an O vacancy near the interface of amorphous HfO2 on monolayer WSe2, 3.2 Å into the amorphous HfO2 from interface 1, at a site bonded to 3 Hf by r2SCAN+rVV10 (remark: one site in one model; a nearby site is lower; a lower state of another sort isn't counted; the defect moves or rebonds away from this site; a lower structure may be missing; the same calculation in HSE06 missed its lab check) → effective correlation energy U (charge +1) 0.31 eV
zinc blende GaAs, Te–Ga complex (Te_As–Ga_As), charge 0, spin 1/2, about Cs symmetry, nucleus: Ga with 3 As at 2.45 to 2.47 Å and 1 Ga at 2.56 Å, 2.56 Å from the atom with the most spin by hybrid DFT (HSE06) (remark: the isotropic part lacks core polarization) → isotropic ⁶⁹Ga hyperfine coupling a 470 MHz, axial ⁶⁹Ga hyperfine coupling b (A∥ = a + 2b) 70.4 MHz
reaction Ru(Me-amd)2(CO)2* → Ru(Me-amd)2(CO)* + CO* on Ru(0001) precovered with 3.8 NH per nm², 1.59 nm² cell, Me-amd: N,N'-dimethylacetamidinate by rev-vdW-DF2 (remark: this method missed its lab check on clean surfaces' barriers) → activation barrier from the adsorbed reactant 0.34 eV, energy of the transition state relative to the gas-phase reactant -3.37 eV
3C-SiC, B–Al complex (B_Si–Al_Si), in its lowest form at each charge by DFT (r2SCAN) (remark: not checked against measurements) → lowest principal value of the elastic dipole (positive if it expands the crystal) (charge 0) -6.0 eV, middle principal value of the elastic dipole (positive if it expands the crystal) (charge 0) -0.6 eV, highest principal value of the elastic dipole (positive if it expands the crystal) (charge 0) -0.2 eV
the reaction SiH3Cl* → SiH2Cl* + H* on Si-terminated tetragonal MoSi2(112) precovered with 8.1 Cl per nm², 1.24 nm² cell by r2SCAN+rVV10//rev-vdW-DF2 (remark: the same calculation in rev-vdW-DF2 missed its lab check on clean surfaces' barriers; the layer has a lower arrangement that the search missed; the surface itself rearranges; the layer rearranges into a higher form than its reference, and a lower one may exist; may include a further rebuilding of the surface) → energy of the transition state relative to the gas-phase reactant 1.45 eV, energy of the transition state less that on the clean surface, both relative to the gas 1.44 eV
rs-AlN with 25 cation% Mg and 25 cation% Ge, stress-free, one quasi-random Al24Mg12Ge12N48 cell by DFT (r2SCAN) (remark: not checked against measurements) → lattice constant a 4.136 Å
α-quartz SiO2(10-10) with 7.6 vicinal silanols per nm², etch step (*O)2SiF2 + HF(g) + H2O(g) → (*O)SiF3 + *OH + H2O(g) (HF breaking the Si-O back bond, with H2O as the proton's relay; once the site has reacted with 1 HF), 1.31 nm² cell by HSE06-D3(BJ)//r2SCAN+rVV10 with a CCSD(T) cluster correction (remark: not checked against measurements) → co-adsorption energy of both molecules before reaction (negative if bound) -1.14 eV, reaction energy (from the separated reactants to the separated products) -0.23 eV, reaction energy (from the separated reactants to the adsorbed products, before desorption) -0.20 eV
Os (P63/mmc), Ca migration by the vacancy mechanism, on Os's site, paired with a vacancy of Os by DFT (r2SCAN) (remark: not checked against measurements) → migration barrier (within the (001) plane) 3.05 eV, upper bound on the migration barrier (in all three dimensions) 3.20 eV, top of the highest hop in which the guest moves (above the lowest guest-vacancy pair) 0.61 eV, solute-vacancy binding energy (positive if they attract) 0.87 eV
clean 2×1-reconstructed Si(001) surface, band of the Ge-C stretch of CH3 bonded to Ge (mixed with the twist of GeH2 bonded to C and Si; 2 modes per cell) at the reacting site after the step GeH3CH3(g) → GeH2CH3* + H* (at the two atoms of one dimer (bare Si and bare Si)), 2.4 nm² cell by r2SCAN+rVV10 (remark: not checked against measurements; the product may have lower forms) → infrared intensity (per cell, field normal to the surface) 8.6 km/mol
Ir (Fm-3m), free-standing 2.04 nm diameter [100] nanowire, 88 atoms per repeat by DFT (r2SCAN) → share of the bulk's bonds lost in the ideal cut (bonds of up to 3.27 Å) 13 %, share of undercoordinated atoms in the ideal cut 41 %
cubic Y2O3, substitutional Cl impurity at the O site (Cl_O), charge 0, spin 1/2, about C1 symmetry, nucleus: Cl with 4 Y at 2.53 to 2.75 Å and 1 O at 2.89 Å, part of the defect, 2.64 Å from the atom with the most spin by DD-PBE0 on HSE06 geometries (remark: the isotropic part lacks core polarization) → isotropic ³⁵Cl hyperfine coupling a 10.8 MHz, axial ³⁵Cl hyperfine coupling b (A∥ = a + 2b) 0.58 MHz
ZrSSe(Se-Zr-S)/PtSe2 on sliding AbC AcB → AbC BaC, ZrSSe on top and its atoms listed from the bottom, sites lettered from the bottom, anions in capitals, strained to a common lattice by DFT (LDA) (remark: not checked against measurements) → lattice constant 3.668 Å
Na-doped ZnTe (F-43m, 2.8×10²⁰ cm⁻³, 1.56% of Zn sites substituted), periodic array of neutral dopants, at the undoped r2SCAN+rVV10 lattice, no spin-orbit coupling by DFT (r2SCAN) (remark: not checked against measurements) → dopant scattering potential for holes (rms matrix element times cell volume, between states 0.45 Å⁻¹ apart and 0.14 eV from the band edge) 25 eV Å³
zircon-type HfSiO4, substitutional N impurity at the O site (N_O), net spin 1 μB at charge 0 and 0 μB at charge -1 by DD-r2SCAN + one-dimensional multiphonon theory with HSE06 coupling (remark: from an extrapolated curve; other routes probably dominate; such values missed their lab check badly, and real capture can be far faster) → direct multiphonon capture cross-section at 300 K (hole capture at charge -1) 2.2e-21 cm²
the reaction Si2Cl6* → SiCl2SiCl3* + Cl* on Si-terminated NbSi2(10-12) precovered with 13.7 Si per nm², 1.53 nm² cell by harmonic transition-state theory on optB88-vdW//rev-vdW-DF2 (remark: the same calculation in rev-vdW-DF2 missed its lab check on clean surfaces' barriers; the layer has a lower arrangement that the search missed; may be too fast, as any rise to the separated fragments isn't counted) → log10 of the forward rate constant in s⁻¹ (200 °C) 9.7, log10 of the forward rate constant in s⁻¹ (300 °C) 10.1, log10 of the forward rate constant in s⁻¹ (400 °C) 10.4, log10 of the reaction probability per collision from the gas (300 °C) -0.5
nitrogen interstitial close to the SiO2/Si3N4 interface, 3.1 Å into the amorphous Si3N4 from interface 1, bonded to 1 N + 2 Si at charge +1, bonded to 3 Si at charge -3 by hybrid DFT (HSE06) (remark: one site in one model; the glass itself may hold the carrier; this method missed its lab check) → vertical level above valence band of amorphous Si3N4 (charge +1 to 0) 2.13 eV, relaxation energy after the vertical transition (charge +1 to 0) 1.26 eV, vertical level above valence band of amorphous Si3N4 (charge 0 to +1) -0.31 eV, relaxation energy after the vertical transition (charge 0 to +1) 1.18 eV, mass-weighted displacement ΔQ between the charge states (+1/0) 1.7 amu^½ Å
non-crystalline In-Zn oxide of metal composition In:Zn = 1:5, In atom (with a share of the trapped electrons; neighbours O at 2.13, 2.22, 2.29 and 2.34 Å; nearest metal Zn at 2.55 Å; 1.93 Å from the defect) at an O vacancy with one H 4.0 Å away (charge -1; as H on metal; the missing O was bonded to 4 Zn; the metals nearest to the vacant site are In at 1.9 Å, Zn at 2.0 Å, Zn at 2.0 Å, Zn at 2.0 Å and In at 3.2 Å) by DFT (r2SCAN) (remark: not checked against measurements; a learned potential made the glass; it may ionize in a larger cell; metals trap two of the electrons, and in HSE06 such forms are almost never as stable as charge +1; without the cell's charged background, about 0.2 eV higher per unit of positive charge; with the core hole its sign may differ) → initial-state In 1s binding-energy shift (relative to its element's mean in the defect-free film) 0.12 eV, initial-state In 1s binding-energy shift (relative to the same atom without the defect) -0.07 eV
W self-diffusion along the coincidence interface of W(001) with TiN(001), matched at 8:9 surface cells, rotated by 45°, TiN strained by -0.2% and -0.2% by DFT-PBEsol (remark: the same calculation in r2SCAN missed its lab check; an idealized interface) → migration barrier of the W vacancy (along [010]) 2.80 eV, migration barrier of the W vacancy (along [-100]) 2.80 eV
near-interface Al vacancy in Al2O3/Al0.25Ga0.75N(0001), 6.0 Å into the Al0.25Ga0.75N from interface 1, the Ga face, (0001), of Al0.25Ga0.75N against Al2O3, at a site bonded to 4 N by TASK (remark: one site in one model; the defect moves or rebonds away from this site; a broken-symmetry spin state; the same calculation in HSE06 missed its lab check) → effective correlation energy U (charge +2) -0.26 eV, effective correlation energy U (charge +1) -0.12 eV
monoclinic HfO2, Si–C complex (Si_Hf–C_O), on the O site with 4 Hf neighbours at a mean 2.20 Å, net spin 0 μB at charge +2 and 1 μB at charge +1, in a metastable form at charge +2 by DD-r2SCAN (remark: it has rearranged away from the named sites; one charge is never the lowest (negative U); the host also self-traps holes; such values missed their lab check) → emission width at 0 K (hole capture at charge +1) 0.55 eV
zinc blende CdTe, H at an interstitial site (H_i), net spin 1 μB at charge 0 and 0 μB at charge -1 by DD-r2SCAN (remark: one charge is never the lowest (negative U)) → transition level above valence band (0/-1) 0.91 eV, transition level below conduction band (0/-1) 0.89 eV
RuSi (Pm-3m), free-standing 1.86 nm thick (110) film, 9 atomic layers, 300 K, current along [1-10] by DFT (r2SCAN) (remark: not checked against measurements) → ballistic conductance per width (Fermi level shifted by -0.2 eV) 12.2 G₀/nm, ballistic conductance per width (Fermi level shifted by -0.1 eV) 11.7 G₀/nm, ballistic conductance per width (Fermi level shifted by +0.1 eV) 10.2 G₀/nm, ballistic conductance per width (Fermi level shifted by +0.2 eV) 9.16 G₀/nm
shorted capacitor of wurtzite Al0.67Sc0.33N (0001) on Pt(111) and under Ti(0001), 8 cation planes thick, ordered alloy with zigzag chains of the rarer cation, fcc Pt and hcp Ti strained to fit the film, single domain by r2SCAN+rVV10 (remark: not checked against measurements; an electrode reconstructed; an interface reacted; such voltages were far off in lab checks, mostly with the wrong sign) → built-in voltage (top electron barrier minus bottom, at zero displacement field) -0.88 V
amorphous SiO2 between TiN(001) electrodes with 1.7 more O per nm², Si atom (bonded to 2 O at 1.63 to 1.70 Å and 2 N at 1.64 to 1.76 Å; bonded to the added N; 2.1 Å into the amorphous SiO2 from the electrode's outer plane) at N on O's site (1.9 Å into the amorphous SiO2 from the electrode's outer plane) in a stack by LAK ΔSCF on r2SCAN geometries (remark: atoms' shifts narrowly missed their lab check; one small model of the interface; the shift's zero is unsure by a few tenths of an eV; the frozen core made Si's shifts 12% too large in test molecules) → core-level Si 2p binding-energy shift (relative to the mean line 3 to 5.5 Å from the metal in the amorphous SiO2 without the defect) -1.60 eV
antiparallel two-layer stack with SnSe2 below, MgBr2 above and atomic planes ordered AbC BaC from the bottom up, sites lettered from the bottom, anions in capitals, strained to a common lattice by r2SCAN+rVV10 (remark: not checked against measurements) → energy relative to AbC AcB stacking 0.81 meV per unit cell, interlayer spacing between the facing atomic planes 3.286 Å, electrostatic potential step (vacuum above minus below) 114.2 mV, interlayer shear mode of rigid layers 13.9 cm-1, interlayer breathing mode of rigid layers 28.0 cm-1, electron transfer from the lower layer to the upper -2.97 ×10¹² cm⁻²
gas-phase proton-transfer reaction NiCl2 + CH3SH → Ni(CH3S)Cl + HCl by collision-limit rate theory on ωB97M-V//ωB97X-D3(BJ) (remark: this method missed its lab check on rates; no saddle was found, and the real rate may be far lower) → log10 of an upper bound on the rate constant in cm³ molecule⁻¹ s⁻¹ (100 °C, high-pressure limit) -14.2, log10 of an upper bound on the rate constant in cm³ molecule⁻¹ s⁻¹ (200 °C, high-pressure limit) -13.1, log10 of an upper bound on the rate constant in cm³ molecule⁻¹ s⁻¹ (300 °C, high-pressure limit) -12.3, log10 of an upper bound on the rate constant in cm³ molecule⁻¹ s⁻¹ (400 °C, high-pressure limit) -11.8
alpha-quartz GeO2 (#152), Y–Si complex (Y_Ge–Si_Ge), charge 0, spin 1/2, about C1 symmetry, nucleus: Ge with 4 O at 1.73 to 1.80 Å, 1.8 Å from the atom with the most spin by DD-PBE0 on HSE06 geometries (remark: a lower, rearranged state exists; the isotropic part lacks core polarization) → isotropic ⁷³Ge hyperfine coupling a 20.7 MHz, axial ⁷³Ge hyperfine coupling b (A∥ = a + 2b) 0.53 MHz
gas-phase reaction Ir(Me-amd)3 → Ir(Me-amd)2 + Me-amd, Me-amd: N,N'-dimethylacetamidinato by a collision-limit estimate on ωB97M-V//PBE0-D3(BJ) (remark: not checked against measurements) → log10 of an upper bound on the high-pressure rate constant in s⁻¹ (400 °C) -0.5
bimolecular oxidative-addition reaction between RhH(CO)3(g) and HF(g) producing RhH2F(CO)3(g) by r2SCAN-D4//ωB97X-D3(BJ) (remark: the same calculation in ωB97M-V missed its lab check on transition metals' reaction enthalpies) → reaction enthalpy at 298 K 34.4 kJ/mol
gaseous BeH2, name: beryllium dihydride by binary-encounter-Bethe (BEB) theory on G0W0 levels//ωB97X-D3(BJ) (remark: not checked against measurements) → total electron-impact ionization cross section at 200 eV 1.97 Å², total electron-impact ionization cross section at 500 eV 1.09 Å², total electron-impact ionization cross section at 1000 eV 0.645 Å²
glassy ZrF4, ligand transfer F* + SiCl2(CH3)2 → Cl* + SiFCl(CH3)2, which hands Cl to a top Zr atom (originally bonded to 6 F), 1.39 nm² cell by rev-vdW-DF2//r2SCAN+rVV10 (remark: not checked against measurements; one site of one small amorphous model) → adsorption energy before reaction (negative if bound) -0.42 eV, reaction energy (from the separated reactants to the separated products) -0.15 eV, reaction energy (from the separated reactants to the adsorbed products, before desorption) -0.63 eV, desorption energy of the gaseous product 0.48 eV
dissociation of adsorbed N2H4 into 2 adsorbed NH2 on Mo(321) with 3.0 preadsorbed (CH3)3CN per nm², 1.67 nm² cell by r2SCAN+rVV10//rev-vdW-DF2 (remark: not checked against measurements; the layer has a lower arrangement that the search missed; the search may have missed a lower arrangement of the layer) → reaction energy (each species adsorbed separately) -3.62 eV